Compound, Case, Functional, Remark, C_Q(⁷¹Ga) [MHz]
amorphous Ga2O3, "Ga atom (bonded to 4 O; 2.66 Å from the defect) at an O vacancy holding one H (charge +1; as H on metal; the missing O was bonded to 3 Ga; nearest metals Ga at 1.9 Å, Ga at 2.2 Å, Ga at 2.6 Å, Ga at 2.7 Å and Ga at 2.9 Å)", LAK on r2SCAN geometries, such values missed their lab check; a learned potential made the glass, 9.4